NbV2S3 (R32) by HSE06 (remark: doubtful: it includes the strain energy of another functional's geometry) → E_mix (ref. NbS and VS, both P6̄m2) 33.00 meV atom⁻¹